CoMnO<sub>2</sub> (Pmn2<sub>1</sub>, #31) by r²SCAN -> volume 12.7 Å³ per atom
Sn3O2 (R-3m) by r²SCAN+rVV10 -> volume 20.1 Å³ per atom
CdAlGeAs<sub>3</sub> (C2, #5) by r²SCAN+rVV10 -> volume 24.1 Å³ per atom
MnRu<sub>2</sub> (Cmcm, #63) by PBEsol -> volume 12.4 Å³ per atom
Nb<sub>3</sub>Pd<sub>4</sub>C<sub>3</sub> (P4/nmm, #129) by r²SCAN -> volume 13.1 Å³ per atom
WFe<sub>2</sub>CoP<sub>2</sub> (Pmn2<sub>1</sub>, #31) by r²SCAN -> volume 11.7 Å³ per atom
BiSb<sub>2</sub>Se<sub>5</sub> (C2/m, #12) by r²SCAN+rVV10 -> volume 27.9 Å³ per atom
Zn<sub>2</sub>Sn<sub>2</sub>O<sub>5</sub> (P-1, #2), no spin by r²SCAN+U+rVV10 -> volume 13.2 Å³ per atom
AgTaSb2Te6 (P-1), no spin by r²SCAN+rVV10 -> volume 29.4 Å³ per atom
Ba<sub>2</sub>NiAlN<sub>3</sub> (P2<sub>1</sub>/c, #14) by r²SCAN -> volume 18.3 Å³ per atom
Sr<sub>2</sub>Mo<sub>2</sub>O<sub>5</sub> (I4/mmm, #139) by r²SCAN -> volume 13.6 Å³ per atom
SbAsSe<sub>4</sub> (C2, #5) by r²SCAN+rVV10 -> volume 27.0 Å³ per atom
TiIn<sub>2</sub>Sn (P4/mmm, #123) by r²SCAN -> volume 23.3 Å³ per atom
InOsO<sub>4</sub> (I4<sub>1</sub>md, #109) by r²SCAN -> volume 11.8 Å³ per atom
LaGeNbSe<sub>5</sub> (P1, #1) by r²SCAN+rVV10 -> volume 26.4 Å³ per atom
CeTm<sub>2</sub>O<sub>4</sub> (R-3m, #166) by r²SCAN+U -> volume 13.7 Å³ per atom
HfRu<sub>2</sub>Te<sub>6</sub> (Pnnm, #58) by r²SCAN+rVV10 -> volume 25.0 Å³ per atom
PbFe4V2O12 (R3m) by r²SCAN+U -> volume 12.8 Å³ per atom
SnVF<sub>4</sub> (P2<sub>1</sub>/c, #14) by r²SCAN+U+rVV10 -> volume 14.4 Å³ per atom
BiRuF<sub>7</sub> (P2<sub>1</sub>2<sub>1</sub>2<sub>1</sub>, #19) by r²SCAN+rVV10 -> volume 14.6 Å³ per atom
LaMn<sub>2</sub>SnBi<sub>2</sub> (P4/nmm, #129) by r²SCAN+rVV10 -> volume 25.3 Å³ per atom
CaMn2Au4 (I4/mmm) by r²SCAN -> volume 18.7 Å³ per atom
MgBeSe2 (P-421m) by r²SCAN+rVV10 -> volume 18.8 Å³ per atom
Ta2NbNiP2S2 (R3m) by PBEsol -> volume 15.0 Å³ per atom